First-principles data

Crystal  Symmetry  Case  Theory  Result
wolframite-type zinc molybdate  -  -  LC-ωPBE  minimum optical phonon frequency ω_min at the Γ point (imaginary modes negative) 85.91 cm⁻¹
Al2 P4 Sn1 Zn1  I-42m  using the ZnAl2SnAs4 cell parameters  DFT-PBEsol  minimum optical phonon frequency ω_min at the Γ point (imaginary modes negative) 97.60 cm⁻¹
LuScB2O6  R-3  -  CAM-B3LYP  minimum optical phonon frequency ω_min at the Γ point (imaginary modes negative) 143.7 cm⁻¹
Ge1 In2 O6 Zn1  R-3  -  DFT-r2SCAN  minimum optical phonon frequency ω_min at the Γ point (imaginary modes negative) 113.6 cm⁻¹; κl,avg (300 K) 3.826 W/m·K; κL (⊥ c, 300 K) 3.938 W/m·K; isotopically pure lattice thermal conductivity κ_pure at room temperature, averaged over x, y and z 3.837 W/m·K
Fe3 Pt1  R-3m  -  EAM (force field)  minimum optical phonon frequency ω_min at the Γ point (imaginary modes negative) 56.00 cm⁻¹
ordered Zr0.5Hf0.5N  Pmmn  -  PET-MAD-S 1.6 (machine-learned potential)  minimum optical phonon frequency ω_min at the Γ point (imaginary modes negative) 105.6 cm⁻¹
Ru2GeZn  P4/mmm  -  DFT-PBEsol  minimum optical phonon frequency ω_min at the Γ point (imaginary modes negative) 104.3 cm⁻¹; phonon contribution to the basal-plane electrical resistivity at room temperature 16.43 micro-ohm cm; ρph(300 K) along c 19.58 micro-ohm cm; EPC constant λ 0.741; electron mean free path λ (300 K) 4.105 nm
CsSiO6I  P312  -  SevenNet-0 (machine-learned potential)  minimum optical phonon frequency ω_min at the Γ point (imaginary modes negative) 47.13 cm⁻¹